{"compound": "Al₂NP", "space_group": "P-4m2", "method": "vdW-DF3-opt2", "volume [Å³/atom]": 14.9}
{"compound": "silver mercury indium sulfide AgHg₂InS₄", "space_group": "I-42m", "method": "DFT-HSE06", "calculated VBM–CBM gap [eV]": 0.92}
{"compound": "intermetallic MgSc₃Ru₂", "space_group": "P4/mmm", "method": "vdW-DF-cx", "electronic DOS in a window of about ±0.2 eV centered on the Fermi energy [states/eV per atom]": 0.628}
{"compound": "SrHfSi₂O₇", "space_group": "Cmcm", "method": "vdW-DF-cx", "conduction-band effective mass [m_0]": 0.45}
{"compound": "Ge2P3N", "space_group": "P21", "method": "DFT-PBEsol", "bulk modulus [GPa]": 69}
{"compound": "PbSi₆C₇", "space_group": "I-4m2", "method": "MGGAC", "conduction-band effective mass [m_0]": 0.34}
{"compound": "Ta2WMo", "space_group": "P4mm", "method": "WC", "electronic DOS in a window of about ±0.2 eV centered on the Fermi energy [states/eV per atom]": 0.612, "Fermi-surface average of v_F [10⁵ m/s]": 7.032}
{"compound": "mercury zinc tin antimonide HgZnSn₂Sb₄", "space_group": "I-4", "method": "DFT-HSE06", "calculated VBM–CBM gap [eV]": 0.00}